DFT (r2SCAN) run on amorphous oxide of In and Zn in the atomic ratio 1:1, O atom (bonded to 2 In and 2 Zn; 3.81 Å from the defect) at an O vacancy holding one H (charge -1; as H on metal; the missing O was bonded to 2 In and 1 Zn; nearest metals In at 1.9 Å, Zn at 2.1 Å, In at 2.2 Å, In at 3.2 Å and Zn at 3.6 Å) (remark: such values missed their lab check; a learned potential made the glass; the structure isn't a minimum in HSE06; it may ionize in a larger cell; metals trap two of the electrons, and in HSE06 such forms are almost never as stable as charge +1) finished: ¹⁷O QCC (C_Q) = -1.52 MHz, η (EFG) = 0.67
DFT (r2SCAN) run on silicon, Pd_Si, μ_tot(q = 0) = 0 μB, μ_tot(q = -1) = 1 μB (remark: the spin is unsure; other motions may carry the capture; the carrier changes its orbital on the way; such barriers missed their lab check, and real ones can be far lower) finished: non-radiative hole-capture barrier by Marcus theory, starting from charge state -1 = 0.68 eV
HSE06 on r2SCAN geometries run on zinc(II) oxide (P63mc), WZ, [10-10] tension, other σ_ij = 0 (remark: the same calculation in r2SCAN missed its lab check) finished: estimated ideal tensile strength σ_ideal at the r2SCAN peak-stress strain = 20.2 GPa
transition-state theory on r2SCAN+rVV10 run on methylated a-SiO2 (SiOCH model) with 2.8 Si-CH3 and 1.4 OH per nm², reaction C3H9Si* + H2 → C3H10Si + H* at a full inhibitor layer of (dimethylamino)trimethylsilane (bound by SiMe3(NMe2) + H* → SiC3H9* + C2H7N; 0.7 per nm²), at a gas pressure of 10 Pa, in a 1.45 nm² simulation cell (remark: this method missed its lab check on layers' densities and losses; one patch of a glass that a learned potential made; the slab may have a lower form) finished: log10 k_des (k_des in s⁻¹) for the gaseous product at 250 °C = 12.4, base-10 logarithm of the reactive sticking coefficient, 250 °C = -27.6
DFT (LDA) run on HfO2 in the monoclinic P21/c phase, on a (111) polar-phase template at -2% epitaxial strain, each phase in its own minimum-energy orientation (remark: not checked against measurements; the monoclinic phase is strongly distorted) finished: mean static relative permittivity at constant strain = 19.6, ε_r,⊥ (static, clamped), long axis ~55° and twofold axis ~55° to the film's normal, normal within its acute angle = 19.1, average high-frequency dielectric constant ε_∞ = 4.97, smallest principal static relative permittivity, strain-clamped = 14.8, intermediate principal low-frequency dielectric constant at constant strain, ionic plus electronic = 19.2, largest principal low-frequency dielectric constant, clamped (fixed strain) = 24.9
rev-vdW-DF2//r2SCAN+rVV10 run on N/Ir(111) with 3.9 N atoms nm⁻² adsorbed on the originally clean surface, reaction NH3(g) → N(surface) + 3/2 H2(g), 0.76 nm² slab cell (remark: r2SCAN+rVV10 missed its lab check) finished: ΔE_r averaged over coverage from 0 to this value = 0.68 eV
rev-vdW-DF2 run on surface step MoO2Cl2* + SiI3* → MoO2Cl* + SiClI3* on the silicon-terminated (112) face of tetragonal MoSi2 (remark: this method missed its lab check; close to its periodic image, so may depend on the cell's size; only an estimate, as no saddle converged) finished: barrier height from the separately adsorbed reactants = 1.05 eV
LAK on r2SCAN geometries run on InGaZnO4 (amorphous, low density, 4.75 g/cm³), nearest metal to an H on metal at an O vacancy holding one H (charge +1) (remark: such values missed their lab check; a learned potential made the glass) finished: zinc-67 quadrupolar coupling magnitude C_Q averaged across 4 sites where the atom is zinc = 24.3 MHz, lowest absolute value of C_Q(⁶⁷Zn) across 4 Zn-occupied sites = 19.4 MHz, unsigned ⁶⁷Zn QCC (C_Q), max. over 4 Zn sites = 31.3 MHz, ⁶⁷Zn C_Q magnitude std. dev. (1σ, 4 Zn sites) = 5.4 MHz